compound	symmetry	system	theory	result
RbSc<sub>4</sub>Zr<sub>3</sub>N<sub>8</sub>	P2/m, no. 10	-	DFT-r2SCAN	volume 12.7 Å³/atom
selenious anhydride	P4<sub>2</sub>/mbc, no. 135	-	DFT-HSE06	calculated least direct gap 5.34 eV
CuBTe<sub>2</sub>	I-42d, no. 122	-	HSE06+D3	calculated least direct gap 1.76 eV; calculated band gap with spin-orbit coupling 1.58 eV; density 6.61 g/cm³; energy above competing phases 114 meV/atom
BaSr4O5	R3m	-	DFT-r2SCAN	volume 17.8 Å³/atom
Ti5N7	P4/mmm	-	DFT-r2SCAN	density 4.59 g/cm³; energy above competing phases 105 meV/atom; cohesive energy 6.30 eV/atom; states at Fermi level 0.49 per eV per atom
Hf<sub>3</sub>SiO<sub>8</sub>	P-43m, no. 215	-	DFT-r2SCAN	volume 10.4 Å³/atom
Zr<sub>3</sub>NiSi<sub>3</sub>	Pnma, no. 62	ISPIN = 1	DFT-r2SCAN	formation energy -0.67 eV/atom
Sr<sub>8</sub>Al<sub>12</sub>SnO<sub>24</sub> (110) surface	Pm-3m, no. 221	-	DFT-r2SCAN	surface energy 1.05 J/m2
NaLa<sub>3</sub>O<sub>5</sub>	R-3m, no. 166	-	DFT-r2SCAN	bulk modulus 110 GPa
LiPd2ScSe2	I-42d	-	DFT-HSE06	calculated band gap 0.25 eV
AlB2-type tantalum diboride	-	dilute Cu impurity	DFT-r2SCAN	heat of solution of Cu 0.50 eV; heat of solution of Cu at saturation 0.50 eV; change of volume by one atom of Cu 7.6 Å³; excess of the heat at saturation over that from the element 0.00 eV
TaMo<sub>2</sub>Ga	P4/nmm, no. 129	-	DFT-PBEsol	calculated band gap 0.00 eV